Calculated properties

BEEF-vdW on rescaled rev-vdW-DF2 geometries gives the chlorine atom adsorbed on the (110) surface of molybdenum (chlorine coverage of 1.8 nm⁻², most stable position) (remark: the same calculation in rev-vdW-DF2 missed its lab check on pure metals) an adsorption energy (Cl taken from gaseous HCl minus ½ H2, negative if exothermic) of -1.93 eV.

RPBE-D3(0) on r2SCAN+rVV10 geometries predicts that one Ar atom on free-standing monolayer h-BN with a six-atom hole (one ring) whose 6 rim atoms each carry one H (remark: r2SCAN+rVV10 missed its lab check on the few such cases measured) has a physisorption binding energy E_b (negative for a bound state) of -0.097 eV.